Calculations on PtW2 (space group I4/mcm) with HSE06 yield a minimum optical phonon frequency ω_min at the Γ point (imaginary modes negative) of 66.89 1/cm. Calculations on Cd3PbTe4 (space group Pmm2) with HSE06 yield a minimum optical phonon frequency ω_min at the Γ point (imaginary modes negative) of 19.59 1/cm.